[LAK on r2SCAN geometries] amorphous InGaZnO4 quenched at 3 K/ps, O atom (bonded to 3 In and 1 Ga; to 2 In and 1 Ga without the defect; 3.31 Å from the defect) at an O vacancy holding one H (charge +1; as H on metal; the missing O was bonded to 1 In and 2 Ga; nearest metals Ga at 1.5 Å, Ga at 2.0 Å, In at 2.5 Å, In at 3.2 Å and Ga at 3.6 Å) (remark: such values missed their lab check; a learned potential made the glass; includes a lasting rearrangement of the glass): quadrupole coupling C_Q of ¹⁷O = -3.81 MHz
[HSE06 on r2SCAN geometries] amorphous phase of In-Ga-Zn-O with 1:4:1 cation stoichiometry, O atom (bonded to 2 Ga and 1 Zn; 2.61 Å from the defect) at an O vacancy (charge 0; the missing O was bonded to 1 In and 2 Ga; nearest metals Ga at 1.3 Å, Ga at 1.7 Å, In at 2.5 Å, Ga at 3.1 Å and Ga at 3.4 Å) (remark: such values missed their lab check; a learned potential made the glass): quadrupole coupling C_Q of ¹⁷O = 6.25 MHz
[r²SCAN] amorphous phase of In-Ga-Zn-O with 4:1:1 cation stoichiometry, O atom (bonded to 4 In; 3.77 Å from the defect) at interstitial H (charge +1; as a hydroxyl; nearest metals In at 2.4 Å, In at 2.6 Å, In at 2.7 Å, Zn at 2.7 Å and In at 3.1 Å) (remark: such values missed their lab check; a learned potential made the glass): quadrupole coupling C_Q of ¹⁷O = 3.60 MHz, field-gradient asymmetry η = 0.31
[LAK on r2SCAN geometries] amorphous In-Ga-Zn oxide (In:Ga:Zn = 1:2:1), O atom (bonded to 1 Ga and 2 Zn; to 1 Ga and 3 Zn without the defect; 3.81 Å from the defect) at an O vacancy (charge +2; the missing O was bonded to 3 Ga; nearest metals Ga at 2.0 Å, Ga at 2.1 Å, Ga at 2.2 Å, Zn at 2.7 Å and Zn at 3.1 Å) (remark: such values missed their lab check; a learned potential made the glass): quadrupole coupling C_Q of ¹⁷O = 3.09 MHz
[HSE06 on r2SCAN geometries] amorphous phase of In-Ga-Zn-O with 3:1:1 cation stoichiometry, O atom (bonded to 2 In and 2 Zn; 3.57 Å from the defect) at an O vacancy holding two H (charge 0; as two H on metals; the missing O was bonded to 1 In and 3 Zn; nearest metals Zn at 1.9 Å, Zn at 2.1 Å, In at 2.1 Å, Zn at 2.8 Å and Zn at 3.3 Å) (remark: such values missed their lab check; a learned potential made the glass): quadrupole coupling C_Q of ¹⁷O = -1.59 MHz
[r²SCAN] amorphous phase of In-Ga-Zn-O with 3:1:2 cation stoichiometry, O atom (bonded to 3 In and 1 Zn; to 2 In and 1 Zn without the defect; 2.83 Å from the defect) at interstitial H (charge +1; as a hydroxyl; nearest metals Zn at 2.2 Å, Ga at 2.5 Å, Ga at 2.8 Å, Zn at 2.8 Å and In at 3.0 Å) (remark: such values missed their lab check; a learned potential made the glass): quadrupole coupling C_Q of ¹⁷O = -3.14 MHz, field-gradient asymmetry η = 0.89
[r²SCAN] a-Ga2O3, O atom (bonded to 3 Ga; 3.66 Å from the defect) at interstitial H (charge -1; as a hydroxyl; nearest metals Ga at 2.4 Å, Ga at 2.5 Å, Ga at 2.5 Å, Ga at 2.6 Å and Ga at 2.7 Å) (remark: such values missed their lab check; a learned potential made the glass; metals trap two of the electrons, and in HSE06 such forms are almost never as stable as charge +1; includes a lasting rearrangement of the glass): quadrupole coupling C_Q of ¹⁷O = 6.15 MHz, field-gradient asymmetry η = 0.34
[r²SCAN] amorphous phase of In-Ga-Zn-O with 1:3:2 cation stoichiometry, O atom (bonded to 1 In and 2 Ga; 3.62 Å from the defect) at an O vacancy holding one H (charge +1; as H on metal; the missing O was bonded to 2 In, 1 Ga and 1 Zn; nearest metals In at 2.1 Å, In at 2.2 Å, Ga at 2.2 Å, Zn at 2.6 Å and Zn at 3.6 Å) (remark: such values missed their lab check; a learned potential made the glass): quadrupole coupling C_Q of ¹⁷O = 4.68 MHz, field-gradient asymmetry η = 0.50
[r²SCAN] amorphous In-Ga-Zn oxide (In:Ga:Zn = 2:2:1), O atom (bonded to 3 In and 1 Zn; 3.46 Å from the defect) at interstitial H (charge -1; as H on metal; nearest metals In at 1.8 Å, Ga at 1.9 Å, Zn at 3.3 Å, In at 3.4 Å and In at 3.4 Å) (remark: such values missed their lab check; a learned potential made the glass; usually not the lowest form at this charge; includes a lasting rearrangement of the glass): quadrupole coupling C_Q of ¹⁷O = 2.46 MHz, field-gradient asymmetry η = 0.17
[r²SCAN] amorphous phase of In-Ga-Zn-O with 2:1:1 cation stoichiometry, O atom (bonded to 3 In at 2.02 to 2.14 Å), defect-free, melt-quenched sample 2 (remark: such values missed their lab check; a learned potential made the glass; the sign means little, as η is near 1): quadrupole coupling C_Q of ¹⁷O = 5.41 MHz, field-gradient asymmetry η = 0.94
[LAK on r2SCAN geometries] indium gallium oxide (amorphous, 3 In per 1 Ga), O atom (bonded to 3 In; 3.13 Å from the defect) at an O vacancy (charge 0; the missing O was bonded to 2 In and 1 Ga; nearest metals Ga at 1.6 Å, In at 2.0 Å, In at 2.6 Å, In at 2.9 Å and In at 3.7 Å) (remark: such values missed their lab check; a learned potential made the glass): quadrupole coupling C_Q of ¹⁷O = 5.10 MHz
[HSE06 on r2SCAN geometries] amorphous phase of In-Ga-Zn-O with 1:3:6 cation stoichiometry, O atom (bonded to 1 Ga and 3 Zn at 1.90 to 2.09 Å), defect-free, melt-quenched sample 3 (remark: such values missed their lab check; a learned potential made the glass): quadrupole coupling C_Q of ¹⁷O = 3.24 MHz